## Al2GaIn3P6 (space group P3m1, #156)
LDA results
transverse acoustic velocity vT in polycrystalline form: 3.172 km s⁻¹
Debye characteristic temperature from elastic data: 373.5 K

## Ga2In2SiO8 (space group C2/m, #12)
rSCAN results
remark: doubtful: it includes the strain energy of another functional's geometry
ΔHf: -2.14 eV/atom